Computed values

When the reaction Ru(cymene)(chd)(g) → Ru(s) + cymene(g) + C6H6(g) + H2(g) (chd: 1,3-cyclohexadiene, cymene: p-cymene) is calculated with r²SCAN+rVV10//rev-vdW-DF2 (remark: this method missed its lab check, putting depositions too far uphill), the reaction energy (electronic) is -0.75 eV, the ΔG_rxn (200 °C, each gas at 1 bar) is -2.47 eV, the ΔG_rxn (300 °C, each gas at 1 bar) is -2.78 eV and the ΔG_rxn (400 °C, each gas at 1 bar) is -3.09 eV. We ran rev-vdW-DF2 on the deposition of W(s) from WBr₅(g) and 5/3 NH₃(g), releasing 5/6 N₂(g) and 5 HBr(g) (remark: this method missed its lab check, putting depositions too far uphill) and found that its reaction energy (electronic) is 2.32 eV, its ΔG_rxn (200 °C, each gas at 1 bar) is -0.22 eV, its ΔG_rxn (300 °C, each gas at 1 bar) is -0.62 eV and its ΔG_rxn (400 °C, each gas at 1 bar) is -1.03 eV.